ZnIn2GeN4 in #121 by DFT (PBEsol) -> mean atomic volume 13 Å³/atom